First-principles data

Formula & System & Theory & Remark & Result \\
\hline
AlH3(N(CH3)3) adsorbed on Al-terminated RuAl(100) precovered with 2.5 acac per nm² & 1.61 nm² cell, acac: acetylacetonate & rev-vdW-DF2 & - & shortest bond from adsorbate Al to surface Al 2.72 Å; shortest Al–Ru bond length between adsorbate and surface 2.91 Å; shortest H–Al bond length between adsorbate and surface 1.72 Å; d(Al–N) in the adsorbate 2.18 Å; longest intra-adsorbate C-N bond length 1.49 Å; longest intra-adsorbate Al-H bond length 1.78 Å \\
Al(CH3CH(CH2)CH3)(CH3) adsorbed on Al-terminated γ-TiAl(110) & - & rev-vdW-DF2 & some starts fell apart, so it may be short-lived & shortest bond from adsorbate Al to surface Al 2.58 Å; shortest Al–Ti bond length between adsorbate and surface 2.66 Å; shortest C–Al bond length between adsorbate and surface 2.15 Å; longest intra-adsorbate Al-C bond length 2.30 Å; C-C bond length of the adsorbed species 1.53 Å \\
atomic Al adsorbed on Al-terminated θ-CuAl2(001) precovered with 10.9 Al per nm² & 1.46 nm² cell & rev-vdW-DF2 & an adsorbed state may be short-lived & shortest bond from adsorbate Al to surface Al 2.69 Å \\
Al(acac)I adsorbed on Al/Sc-terminated Al3Sc(111) & acac: acetylacetonate & rev-vdW-DF2 & some starts fell apart, so it may be short-lived & shortest bond from adsorbate Al to surface Al 2.58 Å; shortest Al–Sc bond length between adsorbate and surface 3.08 Å; shortest O–Al bond length between adsorbate and surface 1.85 Å; shortest O–Sc bond length between adsorbate and surface 2.13 Å; shortest I–Sc bond length between adsorbate and surface 3.22 Å; d(Al–C) in the adsorbate 2.08 Å \\
Al(N(CH3)2)3Br adsorbed on Al-terminated Al3Ta(110) & - & rev-vdW-DF2 & - & shortest bond from adsorbate Al to surface Al 3.06 Å; shortest N–Al bond length between adsorbate and surface 2.04 Å; d(Al–Br) in the adsorbate 2.39 Å; longest intra-adsorbate Al-N bond length 2.06 Å; longest intra-adsorbate C-N bond length 1.50 Å \\